Simulation summary

1. IF$_5$ (space group #36), (001) in-plane biaxial strain of +3%, no out-of-plane cell relaxation: rev-vdW-DF2 E$_{strained}$ − E$_{unstrained}$ 1.546 meV per atom, mean biaxial stress (tension positive) 0.476 GPa
2. Ca8Co (space group Fm-3m), -0.75% uniaxial strain along [110]: r2SCAN meta-GGA E$_{strained}$ − E$_{unstrained}$ 0.199 meV per atom, uniaxial stress (+ tensile, − compressive) -0.234 GPa
3. NiPt$_4$Fe$_5$ (space group #123), +1.5% axial strain along [001] at fixed cross-section: EAM (force field) E$_{strained}$ − E$_{unstrained}$ 1.712 meV per atom, uniaxial stress (+ tensile, − compressive) 2.926 GPa
4. AsTe (space group Fm-3m), +1.2% shear strain between [001] and [110]: DFT (PBEsol) (remark: doubtful: the k-mesh, or the interpolation on it, may be too coarse) E$_{strained}$ − E$_{unstrained}$ 0.007 meV per atom, shear stress 0.049 GPa
5. CaSnC2O6 (space group R-3), +3% biaxial strain in the (0001) plane, other dimensions held: SevenNet-l3i5 (machine-learned potential) E$_{strained}$ − E$_{unstrained}$ 12.16 meV per atom, mean biaxial stress (tension positive) 4.531 GPa
6. CoPt7 (space group Fm-3m), +1% biaxial strain in the (001) plane: MEAM (force field) E$_{strained}$ − E$_{unstrained}$ 2.028 meV per atom, mean biaxial stress (tension positive) 2.147 GPa
7. Ni5AgIn9 (space group P31m), +1% biaxial strain in the (0001) plane: MACE-MPA-0 (machine-learned potential) E$_{strained}$ − E$_{unstrained}$ 1.814 meV per atom, mean biaxial stress (tension positive) 1.504 GPa
8. Co2FeAl (space group Fm-3m), +1.6% biaxial strain in the (110) plane: EAM (force field) E$_{strained}$ − E$_{unstrained}$ 5.473 meV per atom, mean biaxial stress (tension positive) 4.310 GPa
9. ordered Sr$_{0.5}$Ca$_{0.5}$Ti$_2$O$_5$ (space group #1), (100) in-plane biaxial strain of -2%: rigid-ion Morse (force field) E$_{strained}$ − E$_{unstrained}$ 7.942 meV per atom, mean biaxial stress (tension positive) -4.964 GPa
10. Ti2GeN (space group P63/mmc), +2.25% shear strain between [0001] and [1-100]: SevenNet-l3i5 (machine-learned potential) E$_{strained}$ − E$_{unstrained}$ 1.325 meV per atom, shear stress 1.458 GPa
11. Cu$_3$AlPt$_2$TaTi (space group #25), (001) in-plane biaxial strain of -3%: MACE-MPA-0 (machine-learned potential) E$_{strained}$ − E$_{unstrained}$ 14.35 meV per atom, mean biaxial stress (tension positive) -5.553 GPa
12. FeSi-type CoSi, +2% axial strain along [111] at fixed cross-section: HSE06 hybrid DFT E$_{strained}$ − E$_{unstrained}$ 4.874 meV per atom, uniaxial stress (+ tensile, − compressive) 7.511 GPa